DFT results

We ran r2SCAN+rVV10 on HfO₂ with the monoclinic P21/c structure, Cd acceptors on 9.38% of the cation sublattice, O-site vacancies (4.69%) providing charge compensation (fully relaxed, single Hf₂₉Cd₃O₆₁ SQS) (remark: not checked against measurements) and found that its mean electronic dielectric constant is 4.51.
We ran r2SCAN + T-matrix and Boltzmann transport on Zn_C in 3C-silicon carbide (charge state +4, off-site Zn (interstitial–vacancy-like), free-carrier scattering neglected, defect concentration 1×10²⁰ cm⁻³) (remark: this method missed its lab check on dopants that give free carriers; the defect's scattering is probably a little low; may not be converged in the phonon mesh) and found that its lattice thermal conductivity κL at room temperature including only the force-constant perturbation of the defect is 212 W m⁻¹ K⁻¹.
We ran r2SCAN+rVV10//rev-vdW-DF2 on the reaction CCHCHCHC* → CHCHC* + CHC* on Al-terminated Al3Ti(110) (remark: the same calculation in rev-vdW-DF2 missed its lab check) and found that its activation energy (Ea) relative to the adsorbed reactant state is 1.29 eV.
We ran DFT-r2SCAN on a Zn atom (neighbours O at 1.86, 1.87 and 1.99 Å; nearest metal In at 2.70 Å; 2.47 Å from the defect) at an O vacancy holding one H (charge 0; as H on metal; the missing O was bonded to 1 In, 1 Ga and 2 Zn; nearest metals Ga at 1.8 Å, Zn at 2.3 Å, In at 2.5 Å, Zn at 2.5 Å and Ga at 3.4 Å) in a-In–Ga–Zn–O with cation ratio In:Ga:Zn = 1:1:2 (remark: not checked against measurements; a learned potential made the glass; the isotropic part lacks core polarization; this form is never the stable one in HSE06) and found that its isotropic part of the ⁶⁷Zn hyperfine interaction is 5.9 MHz, its ⁶⁷Zn hyperfine tensor eigenvalue closest to zero is -5.3 MHz, its ⁶⁷Zn HFC tensor principal value of intermediate magnitude is 5.7 MHz and its ⁶⁷Zn hyperfine principal value (largest in magnitude) is 17.3 MHz.
When gaseous TiMeCl3 (name: trichloro(methyl)titanium) is calculated with binary-encounter-Bethe (BEB) theory on Hartree-Fock orbitals with an ωB97M-V threshold (remark: not checked against measurements; Hartree-Fock's electronic state may differ from DFT's), the total ionization cross section at an incident electron energy of 12 eV is 0.233 Å², the total ionization cross section at an incident electron energy of 15 eV is 1.56 Å², the total ionization cross section at an incident electron energy of 20 eV is 5.33 Å², the total ionization cross section at an incident electron energy of 30 eV is 10.3 Å², the total ionization cross section at an incident electron energy of 50 eV is 14.3 Å² and the total ionization cross section at an incident electron energy of 70 eV is 15.1 Å².
When MoF₆* → MoF₅* + F* on the Si-terminated Mo₃Si(110) surface is calculated with optB88-vdW//rev-vdW-DF2 (remark: the same calculation in rev-vdW-DF2 missed its lab check; the barrier may be too low, as DFT didn't follow the whole path), the activation energy (Ea) relative to the adsorbed reactant state is 0.66 eV and the energy of the activated complex relative to the reactant in the gas phase is -1.56 eV.
We ran r2SCAN ΔSCF on r2SCAN+rVV10 geometries on a C atom (bonded to H and 2 N; C-N 1.34 Å) of intact adsorbed 1,2,4-triazole on Ru(0001), with a quarter layer of O in hcp hollows (2×2) (coverage 0.99 per nm²) (remark: its lab check passed, but had no case like this) and found that its C 1s core-electron binding energy (CEBE) from EF on a scale anchored to one measured line is 285.56 eV.
We ran r2SCAN+rVV10 on a single V atom on free-standing graphene with an O-doped divacancy (4 rim C atoms replaced by O) (landing site, 70 atoms in the sheet supercell) and found that its work function of the face carrying the atom is 3.67 eV.
When the reaction C2H5* → CH3CH* + H* on Mo/N-terminated β-Mo2N(001) is calculated with optB88-vdW//rev-vdW-DF2 (remark: the same calculation in rev-vdW-DF2 missed its lab check), the activation energy (Ea) relative to the adsorbed reactant state is 0.68 eV.
When tetragonal Au₂Y (I4/mmm, tetragonal) (no grain boundaries, completely diffuse surface scattering, orientation average) is calculated with r2SCAN + spin-orbit coupling + a Boltzmann size-effect model (remark: not checked against measurements; its bulk resistivity comes from a calculation that missed its lab check), the line resistivity at 295 K (5 nm CD, aspect ratio 1) is 45.1 uOhm cm, the line resistivity at 295 K (10 nm CD, aspect ratio 1) is 28.7 uOhm cm, the line resistivity at 295 K (20 nm CD, aspect ratio 1) is 20.4 uOhm cm and the line resistivity at 295 K (50 nm CD, aspect ratio 1) is 15.5 uOhm cm.
We ran r2SCAN-D4/SMD//B3LYP-D4 with no outer waters on the binding of C₃H₂O₄²⁻ to [Zn(C₃H₂O₄)(H₂O)₄] in water to give [Zn(C₃H₂O₄)₂(H₂O)]²⁻ and 3 H₂O (ligand, in any protonation state: malonate) (remark: the same calculation in ωB97M-V/SMD missed its lab check; the method's mean absolute error on like measurements is 8.8 log units) and found that its log₁₀ K_bind (25 °C) is 10.7.
We ran r2SCAN-D4//ωB97X-D3(BJ) on the reaction POF₃(g) + e⁻ → POF₂⁻(g) + F(g) (remark: not checked against measurements) and found that its minimum energy thermochemically required for the reaction at 0 K is 2.87 eV.